Calculated properties

PBEsol run on orthorhombic PbCu₂GeO₄ (I222, no. 23) finished: E_f = -1.1 eV per atom
SevenNet-l3i5 (machine-learned potential) run on ScNiGa (P-62m) finished: frequency of the lowest Γ-point optical mode (negative values denote imaginary frequencies) = 82.14 cm⁻¹
HSE06 run on Rb2InGaAs2O (Cm), at 2 GPa finished: computed smallest direct gap = 1.853 eV
PBEsol run on hexagonal Ga₂CuAgO₄ (P6̄m2, no. 187) finished: modulus of rigidity (Hill average) = 54.04 GPa, Young's modulus E in the Hill approximation = 145.8 GPa, second-order elastic constant C11 = 245.0 GPa, second-order elastic constant C12 = 88.66 GPa, second-order elastic constant C13 = 94.15 GPa
LDA run on monoclinic TiRuO₄ (C2/m, no. 12) finished: total magnetic moment per atom = 0.3 μ_B/atom
r2SCAN run on hexagonal PuI₃ (P6₃/m, no. 176) (remark: doubtful: it includes the strain energy of another functional's geometry) finished: E_f = -1.5 eV per atom [lab value: PuI3 (Cmcm): formation enthalpy = -579.9 kJ/mol]
PBEsol run on monoclinic MgSbTe₂Cl (C2/m, no. 12) finished: S-wave velocity of the polycrystalline material = 1.756 km s⁻¹, Debye temperature from elastic wave velocities = 187.5 K
rev-vdW-DF2 run on 1T-VTe₂, uniaxially strained by -0.5% along [0001] finished: longitudinal stress in uniaxial tension (+) or compression (−) = -0.126 GPa
TASK run on monoclinic PbFBr (C2/m, no. 12) finished: effective mass of electrons = 0.71 m₀
PBEsol run on orthorhombic AgCNS (Pnnm), +3% biaxial strain in the (001) plane, other dimensions held finished: effective mass of electrons = 0.67 m₀
HSE06 run on α-PbO2-type MgH₂, uniaxially strained by -1.6% along [010] finished: longest center-to-vertex distance in the H coordination polyhedron = 1.980 angstrom, mean strain normal to the load axis = 0.340 %
HSEsol run on monoclinic Ca₂Cu₂Cr₂TeS₅ (Pm, no. 6) (remark: doubtful) finished: effective mass of electrons = 0.68 m₀
PBEsol run on orthorhombic MgCdHgS₃ (C222, no. 21) finished: hole effective mass mh* harmonically averaged over directions = 0.363 m₀, configurational energy (Imm2 ordering taken as zero) = 0.704 meV/atom
PBEsol run on hexagonal ZrAuGa (P6̄m2, no. 187) finished: DOS near EF (about ±0.4 eV) = 0.412 states/eV per atom, modulus of rigidity (Hill average) = 65.56 GPa, Young's modulus E in the Hill approximation = 170.3 GPa, second-order elastic constant C11 = 254.0 GPa, second-order elastic constant C12 = 128.8 GPa, second-order elastic constant C13 = 100.3 GPa
PBEsol run on orthorhombic Hf₃Rh₅ (Pbam, no. 55) finished: K0 = 215 GPa
r2SCAN+rVV10 run on cubic HgMoF₆ (Fm3̄m, no. 225) (remark: doubtful: it includes the strain energy of another functional's geometry) finished: total-energy difference E − E_R3̄ = 78.95 meV/atom